DFT results

We ran r2SCAN meta-GGA on a (001)-oriented film of Y2O3 (thickness ≈ 13 Å, Sc substituted for the outermost Y) and found that its ionization potential is 5.68 eV. When Fr4RbBr5 (100) [Immm, no. 71] (slab thickness = 7.7 Å) is calculated with HSE06 hybrid DFT, the ionization potential is 5.88 eV. We ran PBEsol+D3(BJ) on a (11-20)-oriented film of Rb4BeP2 (film thickness ~9 Å, plane indexed on the ordered lattice) and found that its ionization potential is 2.55 eV. When Tl2ReCl2Br4 (110) [C2/m, no. 12] (slab thickness = 17.2 Å) is calculated with DFT (PBEsol) (remark: not the ground state), the ionization potential is 5.45 eV. When the (11-20) surface of MgYCuP2 [P3m1] (16.0 Å film) is calculated with DFT (PBEsol), the ionization potential is 3.82 eV. When a (100)-oriented film of PtSiS (thickness ≈ 9 Å, O substituted for the outermost S) is calculated with N12-SX, the ionization potential is 5.43 eV. When Rb2PdO2 (010) [Cmc21, no. 36] (slab thickness = 22.3 Å) is calculated with r2SCAN meta-GGA, the ionization potential is 1.81 eV. We ran rev-vdW-DF2 on a two-dimensional (2D) nanosheet of BSe [R-3m, no. 166] (4-layer) and found that its ionization potential is 5.21 eV. When Ba2SnTe3 (001) [C2/c, no. 15] (slab thickness = 9.0 Å) is calculated with DFT (PBEsol), the ionization potential is 3.93 eV. When KClF2 (11-20) [R-3m, no. 166] (slab thickness = 6.5 Å) is calculated with r2SCAN+D3(BJ)-ATM, the ionization potential is 6.52 eV. When a two-dimensional (2D) nanosheet of plumboselite (Pb3SeO5) (layer number N = 1) is calculated with HISS, the ionization potential is 6.46 eV. We ran HISS on the (110) surface of BeO [F-43m] (5.4 Å film) and found that its ionization potential is 9.13 eV. When scheelite-type RbO4I (100) (slab thickness = 9.0 Å) is calculated with HSE06 hybrid DFT, the ionization potential is 8.50 eV. When FrNa2SbS4 (100) [I-42m, no. 121] (slab thickness = 11.0 Å) is calculated with HISS, the ionization potential is 6.87 eV. We ran HSE06 hybrid DFT on Sr4PbS5 (100) [I4/mmm, no. 139] (slab thickness = 8.4 Å) and found that its ionization potential is 4.89 eV. When RbBeF3 (001) [P212121, no. 19] (slab thickness = 12.5 Å) is calculated with HSEsol, the ionization potential is 8.86 eV.